interstitial O at the asymmetric 52.2° grain boundary (3 -4 0)/(2 -11 10) (Σ75) in CsCl-type RuAl, site ranked 16 of 127 from the most stable by a learned potential, 0.75 solute atoms per nm²
functional: RPBE
remark: not checked against measurements
energy change on segregation from the most stable site in bulk RuAl (negative for binding): -1.05 eV